Task: estimate the rev-vdW-DF2 result for RbI2Cl (P4/mmm).
Answer: net spin moment 0.00 μB per atom

Q: What does r2SCAN+rVV10 give for BiRbO3 (#47)?
A: The V/N is 15.9 Å³ per atom.

Task: estimate the HSE result for Hg2SrBaO4 (#166).
Answer: theoretical bandgap energy 4.01 eV

Task: estimate the r²SCAN result for Co4H (#221).
Answer: V/N 9.0 Å³ per atom

Q: What does r²SCAN give for MnTeO3 (#62)?
A: The μ_0M of the weak FM component is 11.8 mT.

Q: What does r²SCAN give for Mn4Cr2Li7P6 (#1)?
A: The density is 3.16 g cm⁻³, the cohesive energy is 3.37 eV per atom and the D(EF) is 0.27 per eV per atom.

Task: estimate the r²SCAN result for Ir3Si (P4/mmm).
Answer: heat of formation -0.17 eV per atom
In the lab, Ir3Si (I4/mcm) shows a formation enthalpy of -36.7 kcal/mol (298 K).

Q: What does r²SCAN give for PdCuO2 (#53)?
A: The density is 7.25 g cm⁻³, the E_compound − E_competing phases is -39 meV atom⁻¹ and the cohesive energy is 4.13 eV per atom.